DFT results

r2SCAN+rVV10 run on vitreous LaAlO3, reaction La-O + HF → La-F + H-O of one molecule with one La-O bond, at one 2.79 Å bond picked for a low transition state, with the attacked La bonded to 6 O, and the leaving O to 4 La at angles of 87°, 127° and 130° to the bond, in the product (remark: a learned potential made the glass; other bonds change too; the molecule falls apart with no barrier; the attacked bond doesn't fully break) finished: distance between the attacked La and the leaving O = 3.01 angstrom, separation between the La under attack and the incoming molecule's F = 2.65 angstrom, separation between the incoming molecule's F and the transferred H = 1.58 angstrom, distance d(O–H) between the leaving and transferred atoms = 0.99 angstrom